{"formula": "barium metastannate (BaSnO₃)", "sg": "R-3, rhombohedral", "case": "neutral V_Ba, 40-site supercell", "xc": "PBEsol", "net spin moment of the cell [μB]": 2, "largest spin moment on one atom [μB]": 0.108}
{"formula": "ZrTaSi", "case": "(001) slab, ~7 Å thick, indexed on the ordered crystal's axes, outermost Zr replaced by Hf", "xc": "HSE03+SOC", "calculated band gap [eV]": 0.00}
{"formula": "Y2SiSe", "sg": "R-3m", "xc": "PBEsol", "lowest optical phonon at the zone centre (negative if imaginary) [cm⁻¹]": 135.6}
{"formula": "Sc₃Pt₃CuGe₂(10-10)", "sg": "P-62m, hexagonal", "case": "film thickness 22.7 Å", "xc": "r2SCAN+SOC", "work function [eV]": 3.92}
{"formula": "Hf5S6Se2Te2", "sg": "Cm", "case": "Lu substituting for Hf (next to 4 S, 1 Se and 1 Te), 1 in 10", "xc": "r2SCAN+D3(BJ)", "calculated widest gap near the Fermi level [eV]": 0.327, "calculated gap between filled and empty levels [eV]": 0.000}
{"formula": "CoAg₃Cu₂(110)", "sg": "C2/m, monoclinic", "case": "film thickness 10.3 Å", "xc": "r²SCAN", "mean distance to the nearest neighbour [Å]": 2.540, "distance between the film's outermost nuclei [Å]": 9.673, "shortest distance between two atoms [Å]": 2.391}
{"formula": "W2TiMoS8", "sg": "P3m1", "case": "Bi substituting for Mo, 1 in 4", "xc": "rVV10", "substitution energy [eV]": 5.83}
{"formula": "FeNi₃P₂", "sg": "C2/c, monoclinic", "case": "neutral V_P, 24-site supercell", "xc": "r²SCAN", "remark": "doubtful", "density of states within about 0.4 eV of the Fermi level [states/eV per atom]": 0.533, "spin polarisation near the Fermi level [%]": -16.02, "net spin moment of the cell [μB]": 3.861, "largest spin moment on one atom [μB]": 2.487}